First-principles data

The initial uptake of MoOF4 after the inhibitor aniline (100 Pa; a layer with a one-molecule gap in each cell wherever it stays) on bare TiN(100) versus amorphous SiO₂ with 4.1 OH per nm² (precursor partial pressure 10 Pa) was studied in transition-state theory on r²SCAN+rVV10 (no better than guessing on published processes) (remark: this method missed its lab check on sticking probabilities; first steps on ideal surfaces, not a film's selectivity; one patch of a glass that a learned potential made; the slab has a lower form; this approach missed its lab check on selectivity; uptake on TiN(100) may be too high), where its log10 of the uptake rate on TiN(100) over that on SiO₂ at 250 °C equals 0.0, its log10 of the uptake rate on TiN(100) over that on SiO₂ at 400 °C equals 0.5 and its log10 of the uptake rate on TiN(100) over that on SiO₂ at 550 °C equals 1.1.